Computed values

crystal & symmetry & case & method & remark & result \\
\hline
Ru vacancy on Ru/Si-terminated Pnma Ru2Si(010) & - & unreconstructed surface & DFT-PBEsol & the same calculation in r2SCAN missed its lab check on pure metals' adatoms; a lower path may exist; this ideal face wouldn't be stable in equilibrium & migration energy E$_{m}$ for motion along [100] 1.59 eV; activation energy Q for [100] diffusion, formation plus migration, at exact stoichiometry and 300 °C 2.45 eV; migration energy perpendicular to [100] 2.26 eV; Q$_{⊥}$ (E$_{f}$ + E$_{m}$) for diffusion perpendicular to [100], stoichiometric crystal at 300 °C 3.12 eV; migration energy perpendicular to [100] referenced to the lowest metastable state on the path 2.26 eV \\
initially clean α-Al$_{2}$O$_{3}$(0001) slab in which 5.1 oxygen atoms per nm² have each been exchanged for 2 Br & - & removal of one surface atom as AlBr3(g), 1.37 nm² surface cell & HSE06//r²SCAN+rVV10 & not checked against measurements; a rebuilt layer, which a real surface needn't reach; an upper bound & ΔE$_{rem}$ (minimum over sites found, any ligands supplied by the surface) 0.20 eV \\
the reaction CHOH* → COH* + H* on Rh(111) & - & - & rev-vdW-DF2 & not checked against measurements & reaction energy relative to isolated adsorbed species, without coadsorbate interactions -0.88 eV \\
amorphous 2:2:1 indium-gallium-zinc oxide & - & O atom (bonded to 1 In, 1 Ga and 1 Zn; 2.88 Å from the defect) at interstitial H (charge -1; as a hydroxyl; nearest metals Zn at 2.4 Å, Zn at 2.5 Å, In at 2.8 Å, In at 2.9 Å and In at 2.9 Å) & DFT (r2SCAN) & not checked against measurements; a learned potential made the glass; metals trap two of the electrons, and in HSE06 such forms are almost never as stable as charge +1; includes a lasting rearrangement of the glass; without the cell's charged background, about 0.2 eV higher per unit of positive charge; with the core hole its sign may differ & initial-state O 1s core-level binding energy shift relative to the O average in the defect-free film 0.27 eV; O 1s BE shift (initial state only, same atom, defective minus pristine) -0.36 eV \\
CH on the Co/Si-terminated (100) surface of CoSi & - & - & optB88-vdW//rev-vdW-DF2 & the same calculation in rev-vdW-DF2 missed its lab check & formation energy w.r.t. CH$_{4}$(g) + H$_{2}$(g) 1.26 eV \\
the gas-phase reaction Ba(OAc)2 → Ba(OAc) + OAc & - & - & PBE0-D3(BJ) & - & shortest Ba-O distance to the leaving ligand in the reactant 2.576 Å; longest barium-oxygen distance to the departing ligand in the reactant 2.587 Å; total bond order to the leaving ligand (Wiberg-Mayer analysis) 0.25; Bader charge of the leaving ligand in the reactant -0.85 e; D$_{e}$ to unrelaxed fragments 529 kJ mol⁻¹ \\
ScIr$_{3}$Si$_{7}$ & R$\bar{3}$c & structure optimized with r2SCAN & hybrid DFT (HSE06) & its Fermi surface is small, so slight doping could change this greatly & ρ₀λ product along a (constant mean free path approximation) 1370 ×10⁻¹⁶ Ω m²; ρ₀λ product along c (constant mean free path approximation) 1760 ×10⁻¹⁶ Ω m²; ρλ (constant λ, from direction-averaged σ) 1480 ×10⁻¹⁶ Ω m² \\
Cu at the coincidence interface of Ru(0001) with Ti(0001) & - & one solute atom per 1.01 nm², matched at 16:13 surface cells, rotated by 13.9°, Ti strained by 2.2% and 2.2% & DFT (r2SCAN) & not checked against measurements; an idealized interface, with no sites tried inside the Ti; the conductor would break within itself first & free-surface segregation energy of a solute from a substitutional site in bulk Ru to the Ru fracture surface (negative if bound) -0.90 eV \\
the fcc Ir(111) / C11b MoSi2(110) junction & - & listed from the bottom up, matched at 3:1 surface cells, strained by up to 2.2%, close-packed rows parallel & PBEsol + SOC + Landauer transport & the same calculation in r2SCAN missed its lab check on sharp joins of pure metals; an idealized interface; sensitive to the cell, as the crystal has few channels & specific resistance (resistance × area) 11.8 fΩ m²; average electron reflection coefficient, incident from the bottom Ir 96.7 %; ⟨R⟩ from the top MoSi$_{2}$ side 49.5 %; area-normalised Landauer conductance, G/A 0.06180 ×10¹⁵ S/m² \\
free pair of neutral strontium and lutetium atoms & - & lowest-energy electronic solution found, vs. two non-interacting atoms & scalar-relativistic r²SCAN & not checked against measurements & energy relative to the separated atoms at R = 0.35 Å 9165.6 eV; energy relative to the separated atoms at R = 0.4 Å 6264.1 eV; energy relative to the separated atoms at R = 0.45 Å 4416.5 eV; energy relative to the separated atoms at R = 0.5 Å 3165.5 eV; energy relative to the separated atoms at R = 0.6 Å 1653.4 eV; energy relative to the separated atoms at R = 0.7 Å 929.1 eV \\
alpha-Ge & - & H$_{Ge}$ & r²SCAN with HSE06 band edges & an unsure finite-size correction; a less sure level; a charge may not be stable; such peaks were too low in GaN; this method missed its lab check on levels & E$_{em}$ (radiative h⁺ capture, initial charge -2) 0.36 eV \\
bare Ru(0001) & - & reaction Hf(NMe2)4 → C8H23HfN4* + H* (by C-H scission; Hf(NMe2)4 = tetrakis(dimethylamido)hafnium) at a full inhibitor layer of hexamethyldisilazane (bound by SiMe3(NHSiMe3) → Si2C6H18N* + ½ H2; 1.9 per nm²), 1.57 nm² cell, gas at 10 Pa & transition-state theory on rev-vdW-DF2//r²SCAN+rVV10 & not checked against measurements; other bonds change too; with estimated vibrations & log10 of the rate constant from the adsorbed state in s⁻¹ at 250 °C 2.5 \\
cleavage of the Ge–O bond by the oxygen atom of NH$_{2}$OH in a Ge(OH)$_{3}$-OGe(OH)$_{3}$ cluster representing GeO$_{2}$ in water & - & associative attack at 1 molar etchant, with 3 more water molecules included explicitly & PBE0-D3(BJ)/SMD//B3LYP-D4 & this method missed its lab check; the change with temperature is unreliable & log10 k (Eyring, per bond, k in s⁻¹, 80 °C, 1 M etchant) 3.1 \\
fivefold site of ScF$_{3}$(100) & - & ligand transfer F* + SiCl2(CH3)2 → Cl* + SiFCl(CH3)2, which hands Cl to a top Sc atom (originally bonded to 5 F), 1.62 nm² surface cell & transition-state theory on RPBE//r²SCAN+rVV10 & r2SCAN+rVV10 missed its lab check on barriers & log10 of the rate in s⁻¹ at which a free site reacts over the barrier with the gas at 1 Torr, 150 °C -16.0; log10 of the rate in s⁻¹ at which a free site reacts over the barrier with the gas at 1 Torr, 250 °C -13.2; log10 of the rate in s⁻¹ at which a free site reacts over the barrier with the gas at 1 Torr, 350 °C -11.3 \\
electron-induced cleavage of a free CF$_{3}$CF$_{2}$CHF$_{2}$ molecule into neutral CHF$_{2}$CF$_{2}$, the CF$_{3}$⁺ fragment ion and 2 outgoing electrons & - & parent molecule: 1,1,1,2,2,3,3-heptafluoropropane & ωB97M-V//ωB97X-D3(BJ) & - & thermodynamic energy threshold E$_{thr}$ at 0 K 12.97 eV \\
Ti-site Fe dopant–oxygen vacancy complex at the 180° (100) domain wall in tetragonal PbTiO$_{3}$ & - & with a and b clamped to SrTiO3, charge +1, defect at (0.5, 0.5, 0.5) and (0, 0.5, 0.5) of the non-polar parent's cell, one defect per 65 Å² of wall & r²SCAN on r²SCAN+rVV10 geometries & not checked against measurements; uncorrected for its images' field, which can attract the wall & defect–domain-wall binding energy (positive = attractive) 0.345 eV; absolute difference in defect energy between the two domains 0.001 eV \\